First-principles data

crystal  case  method  remark  electron barrier [eV]  hole barrier [eV]
Pm-3m LaPd3(100) on Pbam PbZrO3(001)  -  r²SCAN+rVV10 with HSE06 band edges  this method failed a lab check: a barrier's change between two metals on one substrate  0.10  3.43
Ti$_5$Si$_3$(10$\bar{1}$1)/Si(001) interface with Sb substituted for Si  1.69 x 10^14 cm^-2  HSE06  an idealized interface; the same calculation in r2SCAN failed its lab check  0.15  1.00